{"formula": "KNbO3", "sg": "#38", "case": "Cs on the K site (CsK), substitution level 1/6", "xc": "HSE06 hybrid DFT", "ΔE_sub [eV]": 1.43}